Computed values

| Formula | Space group | System | Functional | Remark | Result |
|---|---|---|---|---|---|
| rock-salt ZrN | Fm-3m | Mo on Zr's site | RPBE | not checked against measurements | relaxation volume -3.9 Å³; slope of the formation energy with tensile biaxial strain in the (001) plane 91 meV/%; slope of the formation energy with tensile strain under uniaxial stress along [100] 37 meV/% |
| beta-Si3N4 | P63/m | Al on Si's site next to interstitial O, charge 0, spin 1/2, about C1 symmetry, nucleus: Al with 4 N at 1.80 to 1.99 Å and 1 O at 1.99 Å, part of the defect, 1.99 Å from the atom with the most spin | HSE | the isotropic part lacks core polarization | isotropic ²⁷Al hyperfine coupling a -20.0 MHz; axial ²⁷Al hyperfine coupling b (A∥ = a + 2b) 0.59 MHz |
| the gas-phase dissociation RhCl2(NH2) → RhCl2 + NH2 | - | - | CCSD(T)//ωB97X-D3(BJ) | not checked against measurements; some of this molecule's thresholds have a large triples correction; a ground state's spin is unsure | bond dissociation energy at 0 K 2.32 eV |
| gas-phase dissociative electron attachment e⁻ + Ag(allyl) → Ag⁻ + allyl | - | - | B2GP-PLYP-D3(BJ)//ωB97X-D3(BJ) | not checked against measurements | thermochemical threshold energy at 0 K 0.15 eV |
| gaseous Al(OMe)3 | - | name: trimethoxoaluminium | binary-encounter-Bethe (BEB) theory on Hartree-Fock orbitals with an ωB97M-V threshold | not checked against measurements | total electron-impact ionization cross section at 12 eV 0.303 Å²; total electron-impact ionization cross section at 15 eV 1.49 Å²; total electron-impact ionization cross section at 20 eV 4.34 Å²; total electron-impact ionization cross section at 30 eV 9.28 Å²; total electron-impact ionization cross section at 50 eV 13.8 Å²; total electron-impact ionization cross section at 70 eV 15.2 Å² |
| 4H-SiC | P63mc | O on C's site next to interstitial O, 4H polytype, charge +1, spin 1/2, on the hexagonal site of C, about Cs symmetry, nucleus: O with 1 C at 1.43 Å and 1 Si at 1.59 Å, part of the defect, 2.39 Å from the atom with the most spin | HSE | this charge is never the stable one | net p spin on the atom (in its PAW sphere) 0.014 electrons |
| rhodium (Rh) | #225 | constant hydrostatic P = 4 GPa, tension ∥ [100], other σij relaxed, σ and ε referenced to the state under P alone | GGA-PBEsol | past the first instability in r2SCAN | true tensile stress (at 12.5% tensile strain) 33.9 GPa; true tensile stress (at 15% tensile strain) 36.4 GPa; true tensile stress (at 17.5% tensile strain) 38.2 GPa; true tensile stress (at 20% tensile strain) 39.5 GPa; true tensile stress (at 22.5% tensile strain) 40.8 GPa; true tensile stress (at 25% tensile strain) 42.0 GPa |
| aqueous Si-Ge scission with HF2⁻ as the etching species (SiH2(GeH3)-GeH3 cluster for SiGe) | - | associative pathway, 3 additional explicit waters, etchant concentration 1 mol/L | DLPNO-CCSD(T)/CBS//B3LYP-D4 plus ωB97M-V/SMD solvation | this method missed its lab check; rough, as its top isn't a saddle; ωB97M-V's barriers for Ge and SiGe are far above those from measured etch rates | Gibbs energy barrier at 25 °C (largest rise from the reactants or any minimum reached first) 89.8 kJ/mol; log10 of the Eyring rate per bond in s⁻¹ (25 °C, 1 mol/L of etchant) -2.9 |
| La2CuGe6 | #38 | structure optimized with r2SCAN, axes chosen so that c > a > b | PBEsol + Boltzmann transport with a constant mean free path | the same calculation in r2SCAN missed its lab check; so anisotropic that a polycrystal's value can lie far from the mean | ordinary weak-field Hall coefficient at 295 K (negative if electron-like) (field along a) 7.99 ×10⁻¹⁰ m³/C; ordinary weak-field Hall coefficient at 295 K (negative if electron-like) (field along b) 13.4 ×10⁻¹⁰ m³/C; ordinary weak-field Hall coefficient at 295 K (negative if electron-like) (field along c) 6.79 ×10⁻¹⁰ m³/C; ordinary weak-field Hall coefficient at 295 K (negative if electron-like) (averaged over directions) 9.39 ×10⁻¹⁰ m³/C |
| monoclinic zirconia | #14 | N in an interstitial position, charge -2, spin 1/2, about C1 symmetry, nucleus: O with 4 Zr at 2.11 to 2.27 Å, 2.67 Å from the atom with the most spin | HSE | this charge is never the stable one | principal ¹⁷O hyperfine value (smallest in size) -8.08 MHz; principal ¹⁷O hyperfine value (middle in size) -8.21 MHz; principal ¹⁷O hyperfine value (largest in size) -15.3 MHz; core-polarization part of the isotropic ¹⁷O hyperfine coupling 1.59 MHz |
| a-InGaZnO4 (cooling rate 270 K/ps) | - | O atom (bonded to 2 In, 1 Ga and 1 Zn at 1.85 to 2.47 Å), pristine structure from quench run 3 | LAK on r²SCAN geometries | such values missed their lab check; a learned potential made the glass; the sign means little, as η is near 1 | quadrupole coupling C_Q of ¹⁷O -3.32 MHz |
| the gas-phase oxygen transfer MoI4 + N2O → MoOI4 + N2 | - | - | PBE0-D3(BJ)//ωB97X-D3(BJ) | the same calculation in ωB97M-V missed its lab check on activation energies; spin-contaminated | activation enthalpy at 298 K (from separated reactants, singlet path) 140.5 kJ/mol |
| O at the asymmetric 61.9° grain boundary (1 -5 5)/(-7 -1 1) (Σ17) in bcc Mo | - | lowest arrangement found, 5.64 solute atoms per nm² | PBEsol + Landauer transport | the same calculation in r2SCAN missed its lab check on pure metals' clean boundaries; a lower structure may exist | specific resistance added to the clean boundary's 0.408 fΩ m²; specific resistance 1.31 fΩ m²; mean electron reflection probability (incident from the (1 -5 5) grain) 60.9 %; mean electron reflection probability (incident from the (-7 -1 1) grain) 62.9 %; Landauer conductance per area 0.4737 ×10¹⁵ S/m² |
| CdI2-type hafnium disulfide | - | Nb dopant on a Hf site, chemical potentials referenced to the elemental phases | HSE | a hybrid suits this metal reservoir poorly; not checked against measurements | formation energy with Fermi level in mid gap 2.24 eV; most stable charge with Fermi level in mid gap 1 e; formation energy with Fermi level at valence band top (charge +1) 1.33 eV; formation energy with Fermi level at valence band top (charge 0) 2.32 eV; formation energy with Fermi level at valence band top (charge -1) 3.75 eV |
| diamond cubic silicon | - | substitutional Be impurity, most stable geometry for each charge state | DD-r²SCAN | - | relaxation volume (charge -2, Fermi level at the valence band top) -7.3 Å³; relaxation volume (charge -2, Fermi level at the conduction band bottom) -1.8 Å³; slope of the formation energy with tensile biaxial strain in the (001) plane (charge -2, Fermi level at the valence band top) 57 meV/%; slope of the formation energy with tensile strain under uniaxial stress along [110] (charge -2, Fermi level at the valence band top) 27 meV/% |
| single Ru adatom on W(110) with 0.25 ML Si substituted into the top layer | - | - | r²SCAN+rVV10 | this method missed its lab check on metal adatoms; the added element's arrangement is assumed | adsorption energy from the free atom (negative if bound) -6.329 eV |